DFT results

Compound; Space group; Functional; Remark; net magnetic moment μ [Bohr magnetons per atom]
TlSc4Se3; Cmmm; r²SCAN; -; 0.0
La4SI5; C2/m; r2SCAN+rVV10; -; 0.0
Fe6ZnInN2; C2/m; r2SCAN+rVV10; -; 0.0
RbInTe2; I-42d; r²SCAN; -; 0.0
Ba24Sr11MgO36; Pm; r2SCAN0; -; 0.0
Co2TcTe4; C2/m; r2SCAN+rVV10; -; 0.0
Ti6AuZn; Pm-3; r²SCAN; -; 0.0
LiTi2V3O8; R-3m; r2SCAN+U; the magnetic order is undecided; 0.2